GaAl3N3P (Cm, monoclinic); PET-MAD-S 1.6 (machine-learned potential); volume per atom 12.7 A^3/atom